Simulation summary

formula	symmetry	case	functional	surface energy [J/m2]
Sr3Nb2O8	R-3m	(01-12) surface, ending in O over SrO	r2SCAN	0.84
(110) chalcopyrite GaAgSe<sub>2</sub> surface	No. 122	Se termination above AgGa	r2SCAN	0.35
(110) Ti<sub>4</sub>N<sub>3</sub> surface	No. 65	a half-occupied layer of N termination above 2 Ti	r2SCAN	2.77
ScMoO4	Pbcn	(010) surface, ending in 2 O over Mo	r2SCAN+U	0.93
(01-1) Cu<sub>9</sub>O<sub>20</sub>P<sub>4</sub>H<sub>2</sub> surface	No. 2	O termination above Cu	r2SCAN	0.63
(001) Sn<sub>2</sub>BF<sub>7</sub> surface	No. 62	Sn termination above F	r2SCAN+rVV10	0.17
(110) ordered Mg<sub>0.5</sub>Zn<sub>0.5</sub>Se surface	No. 26	MgZnSe<sub>2</sub> termination above MgZnSe<sub>2</sub>	r2SCAN+rVV10	0.53
(10-11) Fe<sub>4</sub>BaO<sub>7</sub> surface	No. 176	a half-occupied layer of O termination above Ba (out of BaO<sub>2</sub>), 2 O (out of BaO<sub>2</sub>), Fe, Fe, O, a half-occupied layer of O and Fe	r2SCAN+U	1.22